{"compound": "rhombohedral Ti4WV3C4", "space_group": "No. 160", "method": "HSE06", "E_f [eV per atom]": -0.6}